DFT results

r2SCAN+U predicts that β-manganese orthogermanate has a largest local moment of 4.23 μB, a μ_0M_s of 0.00 T and a magnetic energy difference ΔE = E$_{other}$ − E$_{FM}$ (lowest-energy other order) of -50 meV per magnetic atom.